Relaxed structures from a DFT study of interstitial O near the interface of monoclinic HfO2(001) on amorphous SiO2

They can include metastable forms and reference structures, such as a clean host or a free molecule. Learned potentials proposed many of the starting structures, and made any amorphous part.

A periodic cell (Hf50O179Si39, charge -1, net moment 1 μB), relaxed in r2SCAN:
268
Lattice="11.4649 0 0 0.1224 11.5557 0 0 0 26.6217" pbc="T T T"
O 2.898 8.578 0.039
O 10.521 1.813 0.126
O 0.557 4.043 0.078
O 7.967 8.849 0.144
O 3.483 11.288 0.061
O 1.153 6.696 0.161
O 6.153 4.147 0.303
O 0.598 9.311 0.278
O 2.799 2.259 0.536
O 7.476 0.276 0.611
O 9.661 5.256 0.552
Hf 5.715 11.409 0.677
O 5.47 7.01 0.799
Hf 3.558 6.769 0.99
Hf 10.085 9.006 0.989
Hf 7.761 4.484 1.247
Hf 0.794 2.177 1.277
Hf 9.148 0.779 1.434
Hf 4.728 3.184 1.399
Hf 2.415 10.028 1.471
Hf 0.162 5.561 1.6
O 3.607 4.88 1.743
Hf 6.843 8.007 1.706
O 1.216 0.248 1.774
O 8.332 2.691 1.824
O 5.853 9.748 1.896
O 10.626 7.306 1.987
O 5.463 1.417 2.357
O 10.106 10.684 2.412
O 7.756 6.156 2.469
O 0.936 3.749 2.564
O 3.315 8.379 2.56
O 8.639 8.649 2.743
O 10.856 1.679 2.779
O 6.302 4.015 2.825
O 1.713 6.305 2.798
O 0.968 9.481 2.837
O 3.783 10.947 2.805
O 8.125 0.554 3.289
O 3.607 2.891 3.258
O 10.366 5.095 3.265
O 5.913 7.594 3.517
Hf 7.149 2.293 3.697
Hf 2.619 4.639 3.708
Hf 9.502 6.946 3.714
Hf 0.478 11.347 3.678
Hf 4.827 9.363 3.765
Hf 3.973 1.058 4.021
Hf 1.745 8.025 4.146
Hf 8.679 10.298 4.092
Hf 10.875 3.29 4.162
Hf 6.318 5.689 4.177
O 1.927 0.964 4.334
O 8.857 3.021 4.517
O 4.327 5.408 4.466
O 6.669 10.033 4.458
O 11.206 7.613 4.562
O 1.895 10.095 4.923
O 5.879 1.331 5.043
O 1.305 3.645 5.115
O 8.227 5.909 5.126
O 10.555 10.489 5.058
O 3.695 8.215 5.165
O 11.156 1.447 5.387
O 6.6 3.789 5.393
O 2.051 6.053 5.391
O 8.907 8.362 5.388
O 4.431 10.762 5.353
O 3.604 2.044 5.914
O 8.301 11.3 5.93
O 10.496 4.331 5.985
O 5.951 6.573 6.067
O 1.362 8.574 6.212
Hf 1.593 1.768 6.282
Hf 6.298 10.969 6.298
Hf 8.481 4.05 6.351
Hf 3.899 6.393 6.365
Hf 10.766 8.598 6.384
Hf 9.919 0.417 6.716
Hf 5.312 2.763 6.718
Hf 3.062 9.725 6.683
Hf 0.763 5.061 6.774
Hf 7.671 7.334 6.795
O 8.954 2.225 7.144
O 4.343 4.544 7.138
O 6.709 9.123 7.109
O 2.154 11.52 7.104
O 11.193 6.786 7.208
O 6.21 1.06 7.667
O 1.645 3.361 7.723
O 10.892 10.268 7.655
O 8.555 5.648 7.79
O 3.995 7.964 7.774
O 4.773 10.536 7.926
O 0.075 1.3 7.988
O 7.007 3.629 8.007
O 2.413 5.939 8.033
O 9.331 8.203 8.05
O 8.821 0.078 8.537
O 2.059 9.37 8.55
O 4.272 2.444 8.556
O 11.15 4.706 8.654
O 6.65 7.039 8.702
Hf 7.901 1.871 8.906
Hf 5.638 8.819 8.929
Hf 1.087 11.135 8.903
Hf 3.304 4.223 8.964
Hf 10.212 6.499 9.075
Hf 4.693 0.603 9.282
Hf 0.151 2.893 9.385
Hf 7.085 5.207 9.437
Hf 2.49 7.59 9.423
Hf 9.365 9.838 9.371
O 2.703 0.27 9.706
O 7.377 9.537 9.737
O 9.624 2.439 9.889
O 5.079 4.9 9.865
O 0.51 7.152 9.881
O 11.245 10.133 10.222
O 6.581 0.835 10.261
O 2.016 3.178 10.317
O 8.945 5.382 10.424
O 4.412 7.741 10.402
O 7.317 3.294 10.546
O 5.119 10.237 10.514
O 0.452 0.996 10.576
O 2.807 5.608 10.631
O 9.67 7.914 10.748
O 4.314 1.618 11.093
O 2.092 8.854 11.119
O 8.955 10.953 11.159
O 11.241 3.873 11.282
Hf 2.31 1.215 11.547
O 6.696 6.122 11.537
Hf 9.202 3.626 11.599
Hf 4.69 5.934 11.62
Hf 7.043 10.454 11.605
Hf 0.103 8.259 11.7
Hf 6.122 2.195 11.797
Hf 10.742 11.533 11.846
Hf 3.831 9.476 11.9
Hf 1.549 4.592 12.03
Hf 8.404 7.027 12.375
O 7.518 8.757 12.389
O 3.019 11.154 12.391
O 5 3.854 12.497
O 1.447 6.883 12.56
O 11.002 9.833 12.728
O 9.63 1.652 12.812
O 7.194 0.666 12.891
O 2.53 2.895 12.864
O 3.982 7.742 13.024
O 7.597 3.073 13.064
O 9.35 4.931 13.107
O 5.449 10.5 13.095
O 0.686 0.671 13.165
O 10.477 7.073 13.183
O 3.279 5.41 13.27
Si 3.991 3.101 13.548
O 4.763 1.592 13.635
Si 2.693 6.896 13.587
Si 8.237 1.702 13.653
O 0.485 4.792 13.674
Si 10.588 5.585 13.942
Si 5.018 0.037 14.247
O 1.583 9.83 14.284
O 8.073 6.925 14.37
Si 0.822 11.3 14.475
O 3.879 3.539 15.057
O 2.256 7.398 15.072
O 3.921 11.013 15.101
O 10.771 11.052 15.053
O 8.192 1.669 15.28
O 6.127 0.229 15.4
O 10.396 5.382 15.547
Si 1.575 8.796 15.544
O 8.924 9.144 15.541
O 1.515 0.411 15.735
Si 8.224 7.676 15.765
O 11.486 8.661 15.959
Si 10.317 9.803 15.992
Si 6.879 1.375 16.234
Si 2.89 11.106 16.321
O 5.984 2.728 16.432
O 6.766 7.838 16.428
Si 4.597 3.58 16.486
O 2.415 9.586 16.702
O 4.793 5.151 16.794
O 9.057 6.942 16.984
Si 10.264 5.873 17.074
O 3.514 2.963 17.506
O 10.191 10.375 17.484
O 3.412 0.306 17.587
O 0.182 6.568 17.553
O 7.2 0.783 17.706
O 4.572 7.708 17.669
Si 6.084 8.315 17.793
Si 4.216 6.143 17.941
O 6.318 9.904 17.863
O 2.638 5.968 18.13
O 10.014 4.72 18.235
Si 3.072 1.687 18.374
O 1.496 1.699 18.7
Si 7.023 11.084 18.716
Si 1.222 6.377 18.766
Si 10.049 10.602 19.06
O 6.654 7.71 19.202
O 4.992 5.666 19.276
O 8.455 10.692 19.387
O 10.725 0.388 19.463
O 1.368 7.744 19.595
O 3.974 1.748 19.696
Si 10.716 4.405 19.697
O 0.659 5.208 19.732
Si 0.379 1.477 19.858
O 10.755 9.381 19.862
O 5.93 11.384 19.865
O 11.025 2.853 19.984
Si 6.152 6.446 20.078
O 7.401 5.476 20.344
O 1.815 10.159 20.426
Si 0.736 8.938 20.456
Si 4.818 0.799 20.686
O 9.808 4.875 20.952
O 1.178 1.016 21.214
O 5.848 1.724 21.502
O 5.473 6.834 21.507
O 3.677 0.005 21.555
Si 8.34 5.02 21.58
Si 2.195 11.248 21.584
O 5.23 4.203 21.983
O 0.535 8.491 22
O 7.757 3.592 22.148
Si 6.252 3.006 22.377
Si 5.038 5.701 22.585
O 8.309 6.178 22.732
O 1.733 10.584 23.007
O 3.546 5.831 23.123
Si 0.774 9.292 23.387
O 6.066 2.469 23.899
O 6.008 5.809 23.873
Si 7.402 6.574 24.04
O 10.832 9.773 23.995
O 10.166 0.667 24.34
O 7.134 8.135 24.3
O 11.27 2.951 24.433
O 1.707 4.683 24.375
O 1.407 8.29 24.485
O 8.327 10.366 24.494
O 3.536 1.424 24.587
Si 3.22 5.169 24.581
O 10.701 5.453 24.778
Si 9.847 10.735 24.827
Si 4.814 2.421 24.904
O 4.144 3.877 24.918
Si 0.344 4.329 25.097
Si 11.12 1.58 25.23
Si 7.313 9.398 25.323
O 8.138 5.962 25.352
O 1.149 1.023 25.679
O 3.473 6.197 25.738
O 5.977 10.194 25.709
Si 9.688 6.175 25.809
Si 2.78 1.069 25.986
O 10.108 7.695 26.002
Si 1.411 8.147 26.097
O 5.228 1.821 26.366
O 9.979 10.764 26.444

A periodic cell (Hf50O179Si39), relaxed in r2SCAN:
268
Lattice="11.4649 0 0 0.1224 11.5557 0 0 0 26.6217" pbc="T T T"
O 0.532 4.08 0.041
O 10.493 1.835 0.088
O 2.88 8.629 0.08
O 7.939 8.848 0.118
O 3.453 11.32 0.073
O 1.162 6.727 0.187
O 6.124 4.16 0.293
O 2.771 2.296 0.49
O 9.648 5.288 0.546
O 0.582 9.315 0.451
O 7.442 0.27 0.593
Hf 5.673 11.405 0.675
O 5.463 7.004 0.768
Hf 3.55 6.776 0.953
Hf 10.004 9.019 0.964
Hf 0.778 2.236 1.211
Hf 7.735 4.5 1.227
Hf 9.112 0.796 1.379
Hf 4.706 3.185 1.376
Hf 2.405 10.089 1.527
Hf 0.132 5.587 1.578
O 3.594 4.892 1.746
Hf 6.825 7.995 1.685
O 1.202 0.323 1.764
O 8.304 2.701 1.79
O 5.856 9.736 1.888
O 10.628 7.355 1.997
O 5.461 1.444 2.353
O 10.111 10.7 2.373
O 0.905 3.778 2.532
O 7.755 6.166 2.466
O 3.298 8.355 2.566
O 10.814 1.737 2.732
O 8.617 8.669 2.727
O 6.286 4.026 2.814
O 1.682 6.296 2.812
O 3.843 10.958 2.781
O 1.184 9.696 3.145
O 3.522 2.838 3.219
O 8.122 0.565 3.26
O 10.357 5.136 3.266
O 5.894 7.586 3.502
Hf 0.33 11.536 3.626
Hf 7.13 2.299 3.677
Hf 2.611 4.612 3.696
Hf 9.5 6.978 3.714
Hf 4.833 9.354 3.753
Hf 3.967 1.049 4.028
Hf 10.851 3.336 4.15
Hf 1.778 7.934 4.119
Hf 8.653 10.318 4.074
Hf 6.318 5.689 4.172
O 1.933 0.731 4.428
O 8.842 3.035 4.494
O 4.325 5.391 4.461
O 6.653 10.03 4.458
O 11.234 7.646 4.552
O 5.862 1.318 5.029
O 10.501 10.562 5.02
O 1.293 3.598 5.087
O 8.223 5.921 5.121
O 3.647 8.258 5.161
O 11.149 1.45 5.333
O 6.59 3.783 5.385
O 2.067 5.987 5.374
O 8.939 8.37 5.386
O 4.392 10.732 5.362
O 1.395 9.556 5.624
O 3.591 2.07 5.884
O 8.275 11.309 5.92
O 10.49 4.322 5.975
O 5.946 6.586 6.058
Hf 1.593 1.729 6.285
Hf 8.469 4.045 6.348
O 1.469 8.271 6.35
Hf 6.296 10.962 6.3
Hf 3.906 6.363 6.366
Hf 10.798 8.607 6.367
Hf 9.908 0.411 6.699
Hf 5.309 2.752 6.716
Hf 0.757 5.036 6.776
Hf 7.685 7.331 6.793
Hf 3.181 9.688 6.809
O 8.956 2.22 7.125
O 4.359 4.543 7.141
O 6.714 9.118 7.107
O 2.241 11.52 7.134
O 11.155 6.755 7.177
O 10.921 10.266 7.629
O 6.202 1.049 7.66
O 1.653 3.348 7.714
O 8.555 5.637 7.781
O 4.035 7.946 7.79
O 0.092 1.29 7.949
O 4.797 10.515 7.949
O 7.011 3.613 8.001
O 2.42 5.938 8.022
O 9.35 8.21 8.027
O 8.835 0.067 8.516
O 4.269 2.436 8.545
O 11.165 4.7 8.648
O 2.08 9.368 8.567
O 6.679 7.031 8.703
Hf 7.914 1.863 8.905
Hf 1.107 11.143 8.899
Hf 3.311 4.22 8.97
Hf 5.684 8.797 8.966
Hf 10.219 6.495 9.066
Hf 4.701 0.61 9.301
Hf 0.165 2.888 9.383
Hf 7.099 5.191 9.443
Hf 9.389 9.831 9.37
Hf 2.508 7.569 9.456
O 2.72 0.253 9.725
O 7.405 9.533 9.74
O 9.638 2.432 9.871
O 5.089 4.889 9.866
O 0.524 7.147 9.869
O 11.267 10.134 10.208
O 6.593 0.835 10.257
O 2.03 3.177 10.312
O 8.963 5.372 10.411
O 4.44 7.731 10.411
O 7.335 3.286 10.543
O 5.144 10.228 10.527
O 0.467 0.997 10.56
O 2.821 5.612 10.627
O 9.687 7.914 10.73
O 4.327 1.623 11.09
O 2.115 8.838 11.127
O 8.973 10.959 11.145
O 11.256 3.86 11.272
O 6.714 6.109 11.533
Hf 2.32 1.208 11.559
Hf 9.219 3.619 11.601
Hf 4.71 5.919 11.634
Hf 7.064 10.457 11.616
Hf 0.115 8.249 11.702
Hf 6.14 2.193 11.806
Hf 10.757 11.531 11.842
Hf 3.856 9.471 11.917
Hf 1.56 4.588 12.039
Hf 8.417 7.023 12.382
O 7.534 8.755 12.381
O 3.042 11.149 12.393
O 5.016 3.85 12.502
O 1.46 6.867 12.559
O 11.009 9.826 12.713
O 9.647 1.652 12.806
O 7.217 0.664 12.889
O 2.545 2.891 12.862
O 4.001 7.722 13.022
O 7.615 3.069 13.062
O 9.36 4.93 13.101
O 5.47 10.498 13.102
O 0.704 0.66 13.154
O 10.49 7.067 13.172
O 3.288 5.397 13.271
O 4.779 1.586 13.628
Si 4.005 3.095 13.556
Si 2.707 6.886 13.591
Si 8.258 1.701 13.659
O 0.486 4.778 13.668
Si 10.596 5.582 13.946
Si 5.034 0.034 14.258
O 1.597 9.824 14.274
O 8.086 6.928 14.365
Si 0.84 11.295 14.474
O 10.788 11.047 15.048
O 3.888 3.526 15.063
O 2.27 7.395 15.069
O 3.937 11.004 15.103
O 8.211 1.67 15.282
O 6.146 0.236 15.402
O 10.411 5.394 15.548
Si 1.586 8.793 15.54
O 8.936 9.147 15.532
O 1.535 0.412 15.723
Si 8.232 7.683 15.764
O 11.496 8.652 15.942
Si 10.332 9.798 15.991
Si 6.896 1.381 16.243
Si 2.904 11.106 16.324
O 6.003 2.736 16.43
O 6.771 7.85 16.414
Si 4.612 3.583 16.493
O 2.42 9.587 16.699
O 4.796 5.157 16.785
O 9.06 6.946 16.981
Si 10.271 5.882 17.081
O 3.536 2.964 17.517
O 10.215 10.357 17.487
O 3.423 0.308 17.586
O 0.184 6.582 17.564
O 7.211 0.787 17.713
O 4.579 7.713 17.662
Si 6.091 8.321 17.785
Si 4.22 6.148 17.936
O 6.325 9.909 17.862
O 2.642 5.977 18.126
O 10.018 4.726 18.235
Si 3.084 1.687 18.38
O 1.507 1.703 18.697
Si 7.034 11.084 18.72
Si 1.228 6.379 18.773
Si 10.064 10.594 19.064
O 6.668 7.708 19.188
O 4.999 5.668 19.268
O 8.469 10.687 19.382
O 10.74 0.382 19.457
O 1.377 7.737 19.617
O 3.983 1.739 19.704
Si 10.721 4.404 19.696
O 0.667 5.204 19.732
Si 0.386 1.479 19.851
O 10.766 9.38 19.882
O 5.944 11.379 19.874
O 11.024 2.851 19.977
Si 6.162 6.447 20.065
O 7.409 5.475 20.339
O 1.823 10.156 20.445
Si 0.746 8.933 20.475
Si 4.826 0.79 20.694
O 9.816 4.875 20.956
O 1.185 1.025 21.211
O 5.853 1.715 21.516
O 5.484 6.836 21.497
O 3.682 0.004 21.569
Si 8.345 5.02 21.576
Si 2.198 11.257 21.591
O 5.23 4.2 21.973
O 0.556 8.49 22.027
O 7.759 3.596 22.152
Si 6.255 3.008 22.372
Si 5.037 5.702 22.564
O 8.305 6.179 22.733
O 1.713 10.614 23.022
O 3.542 5.836 23.097
Si 0.752 9.327 23.396
O 6.061 2.489 23.904
O 5.994 5.809 23.867
Si 7.383 6.582 24.024
O 10.781 9.795 23.953
O 10.125 0.69 24.312
O 1.689 4.711 24.347
O 7.107 8.146 24.279
O 11.252 2.971 24.399
O 8.277 10.393 24.485
O 3.528 1.425 24.569
Si 3.207 5.182 24.552
O 1.351 8.38 24.563
O 10.675 5.475 24.755
Si 9.804 10.755 24.79
Si 4.799 2.432 24.891
O 4.115 3.884 24.916
Si 0.322 4.353 25.055
Si 11.093 1.598 25.189
Si 7.271 9.406 25.3
O 8.117 5.996 25.356
O 1.124 1.045 25.651
O 3.453 6.219 25.709
O 5.936 10.191 25.713
Si 9.672 6.196 25.791
Si 2.756 1.085 25.958
O 10.119 7.71 25.997
Si 1.384 8.204 26.165
O 5.205 1.827 26.361
O 9.963 10.768 26.409

A periodic cell (Hf50O179Si39), relaxed in r2SCAN:
268
Lattice="11.4649 0 0 0.1224 11.5557 0 0 0 26.6217" pbc="T T T"
O 0.544 4.099 0.002
O 2.936 8.664 0.03
O 10.505 1.838 0.059
O 7.981 8.85 0.1
O 3.474 11.337 0.053
O 6.189 4.159 0.276
O 1.259 6.753 0.265
O 2.793 2.313 0.445
O 9.676 5.301 0.533
O 0.628 9.318 0.468
O 7.48 0.267 0.579
O 5.528 7.019 0.683
Hf 5.708 11.412 0.671
Hf 3.623 6.793 0.891
Hf 10.033 9.025 0.966
Hf 0.796 2.24 1.163
Hf 7.786 4.499 1.234
Hf 4.762 3.174 1.332
Hf 9.142 0.796 1.379
Hf 2.432 10.118 1.494
Hf 0.16 5.599 1.583
O 3.628 4.902 1.7
Hf 6.86 7.998 1.663
O 1.225 0.339 1.752
O 8.339 2.699 1.804
O 5.888 9.733 1.865
O 10.673 7.374 2.012
O 5.523 1.434 2.318
O 0.918 3.796 2.442
O 10.137 10.699 2.372
O 7.761 6.166 2.458
O 3.281 8.35 2.501
O 10.839 1.753 2.709
O 8.637 8.668 2.718
O 6.302 4.019 2.81
O 3.88 10.954 2.75
O 1.641 6.221 2.993
O 3.567 2.772 3.122
O 10.336 5.118 3.225
O 1.219 9.755 3.18
O 8.151 0.562 3.261
O 5.893 7.58 3.458
Hf 0.222 0.016 3.641
Hf 2.648 4.485 3.61
Hf 7.154 2.295 3.68
Hf 9.507 6.97 3.715
Hf 4.854 9.349 3.73
Hf 3.979 1.016 4.032
Hf 1.759 8.019 4.049
Hf 10.876 3.34 4.12
Hf 8.667 10.31 4.081
Hf 6.316 5.691 4.157
O 1.968 0.66 4.437
O 4.306 5.445 4.424
O 8.859 3.03 4.525
O 6.659 10.024 4.452
O 11.209 7.596 4.569
O 1.335 3.296 4.84
O 5.868 1.322 5.018
O 10.535 10.54 5.024
O 8.231 5.931 5.121
O 3.647 8.303 5.097
O 11.124 1.423 5.326
O 4.395 10.739 5.346
O 6.601 3.795 5.392
O 8.936 8.395 5.39
O 2.183 5.249 5.602
O 1.894 6.676 5.804
O 3.592 2.088 5.866
O 1.337 9.074 5.856
O 8.273 11.312 5.911
O 10.561 4.385 5.96
O 5.957 6.604 6.037
Hf 1.573 1.749 6.264
Hf 8.487 4.062 6.348
Hf 10.837 8.669 6.327
Hf 6.281 10.955 6.302
Hf 3.967 6.322 6.391
Hf 9.89 0.427 6.705
Hf 5.308 2.75 6.72
Hf 3.097 9.655 6.724
Hf 7.702 7.353 6.803
Hf 0.636 5.173 7.014
O 8.978 2.255 7.148
O 6.697 9.122 7.108
O 2.162 11.458 7.07
O 4.431 4.554 7.218
O 11.223 6.948 7.362
O 10.855 10.29 7.641
O 6.196 1.053 7.652
O 1.577 3.364 7.718
O 3.99 7.947 7.747
O 8.57 5.659 7.79
O 4.767 10.514 7.94
O 0.079 1.276 7.957
O 7.016 3.627 8.006
O 9.262 8.228 8.082
O 2.433 5.889 8.159
O 8.784 0.088 8.513
O 4.229 2.403 8.52
O 1.971 9.271 8.486
O 11.081 4.731 8.736
O 6.63 7.019 8.692
Hf 7.891 1.882 8.915
Hf 1.082 11.106 8.874
Hf 3.31 4.194 9.017
Hf 5.636 8.8 8.951
Hf 10.139 6.58 9.167
Hf 4.679 0.589 9.29
Hf 0.142 2.866 9.394
Hf 9.341 9.866 9.365
Hf 7.061 5.198 9.456
Hf 2.462 7.556 9.479
O 2.691 0.216 9.704
O 7.358 9.531 9.748
O 9.615 2.427 9.891
O 5.073 4.861 9.913
O 0.491 7.099 9.979
O 11.228 10.137 10.204
O 6.562 0.84 10.255
O 2.001 3.159 10.318
O 4.391 7.728 10.399
O 0.445 0.992 10.55
O 8.912 5.395 10.454
O 5.108 10.224 10.53
O 7.313 3.288 10.552
O 2.812 5.58 10.705
O 9.653 7.932 10.776
O 4.292 1.629 11.075
O 2.08 8.856 11.128
O 8.936 10.968 11.148
O 11.236 3.836 11.303
Hf 2.295 1.198 11.547
Hf 9.196 3.616 11.619
O 6.677 6.123 11.555
Hf 7.032 10.449 11.621
Hf 4.676 5.908 11.68
Hf 6.105 2.191 11.806
Hf 0.1 8.252 11.753
Hf 10.728 11.538 11.834
Hf 3.83 9.464 11.92
Hf 1.531 4.576 12.07
Hf 8.381 7.02 12.407
O 7.509 8.758 12.404
O 3.022 11.147 12.392
O 4.984 3.845 12.529
O 1.446 6.895 12.62
O 10.974 9.847 12.728
O 9.616 1.651 12.811
O 7.183 0.664 12.891
O 2.517 2.878 12.869
O 3.991 7.709 13.025
O 0.679 0.658 13.145
O 7.583 3.068 13.066
O 9.338 4.922 13.12
O 5.446 10.489 13.106
O 10.463 7.065 13.197
O 3.266 5.391 13.33
O 4.752 1.574 13.623
Si 3.973 3.078 13.573
Si 2.701 6.887 13.634
Si 8.225 1.698 13.66
O 0.464 4.787 13.697
Si 10.567 5.579 13.968
Si 5.016 0.028 14.26
O 1.58 9.823 14.281
O 8.072 6.916 14.388
Si 0.822 11.298 14.47
O 3.845 3.479 15.089
O 2.293 7.417 15.114
O 3.922 10.993 15.106
O 10.781 11.048 15.069
O 8.188 1.669 15.284
O 6.122 0.241 15.408
O 8.933 9.14 15.544
O 10.376 5.378 15.566
Si 1.581 8.807 15.561
O 1.527 0.433 15.704
Si 8.227 7.679 15.782
O 11.49 8.647 15.954
Si 10.327 9.794 16.006
Si 6.877 1.385 16.248
Si 2.888 11.131 16.323
O 5.987 2.742 16.437
O 6.762 7.85 16.418
Si 4.595 3.588 16.501
O 2.393 9.621 16.72
O 4.78 5.171 16.753
O 9.054 6.946 17.004
Si 10.259 5.874 17.097
O 10.211 10.345 17.505
O 3.42 0.345 17.572
O 3.538 3.001 17.563
O 0.183 6.565 17.562
O 7.2 0.794 17.717
O 4.576 7.725 17.667
Si 6.088 8.331 17.786
Si 4.225 6.155 17.922
O 6.328 9.917 17.856
O 2.65 5.983 18.13
O 10.017 4.718 18.252
Si 3.081 1.706 18.395
O 1.504 1.711 18.713
Si 7.032 11.088 18.723
Si 1.231 6.372 18.77
Si 10.062 10.594 19.078
O 5.027 5.662 19.238
O 6.677 7.718 19.183
O 8.466 10.696 19.391
O 10.742 0.381 19.465
O 1.366 7.735 19.609
O 3.976 1.733 19.721
Si 10.735 4.399 19.706
O 0.685 5.189 19.727
Si 0.388 1.475 19.869
O 10.762 9.383 19.906
O 5.936 11.369 19.875
O 11.026 2.847 20.004
Si 6.182 6.445 20.046
O 7.432 5.478 20.32
Si 0.747 8.926 20.48
O 1.828 10.146 20.451
Si 4.828 0.783 20.701
O 9.841 4.891 20.965
O 1.188 1.01 21.225
O 5.867 1.71 21.508
O 5.502 6.834 21.475
Si 8.362 5.027 21.564
Si 2.205 11.244 21.599
O 3.812 11.551 21.581
O 5.261 4.201 21.954
O 0.573 8.468 22.029
O 7.785 3.595 22.131
Si 6.282 3.006 22.352
Si 5.061 5.701 22.545
O 8.313 6.188 22.717
O 1.728 10.592 23.03
O 3.559 5.822 23.06
Si 0.765 9.303 23.399
O 6.092 2.495 23.886
O 6.009 5.821 23.854
O 10.794 9.778 23.946
Si 7.4 6.595 24.01
O 10.15 0.68 24.287
O 1.707 4.699 24.311
O 7.124 8.159 24.262
O 11.252 2.978 24.368
O 3.555 1.427 24.538
Si 3.223 5.176 24.516
O 8.3 10.403 24.479
O 1.35 8.351 24.571
O 10.701 5.495 24.729
Si 9.83 10.751 24.782
Si 4.825 2.435 24.863
O 4.141 3.889 24.9
Si 0.336 4.357 25.02
Si 11.105 1.604 25.16
O 8.149 6.023 25.337
Si 7.295 9.414 25.289
O 1.142 1.06 25.622
O 3.468 6.234 25.656
O 5.963 10.197 25.705
Si 9.703 6.207 25.776
Si 2.777 1.097 25.926
O 10.181 7.708 26.009
Si 1.432 8.212 26.174
O 5.236 1.831 26.331
O 10.005 10.764 26.399
